Calculated properties

oxygen interstitial close to the amorphous Al2O3/amorphous SiO2 interface (distance to interface 2 = 5.5 Å, in a-Al2O3, CN(O) = 1 at q = +2, CN(Al) = 2 at q = -2) was studied in HISS (remark: one site in one model; includes a wider rearrangement of the stack; the defect moves or rebonds away from this site; not converged with the cell's size; its depth differs with its charge; the same calculation in HSE06 missed its lab check), where its thermodynamic transition level ε(0/-2) relative to the valence band maximum of amorphous Al2O3 equals 2.97 eV.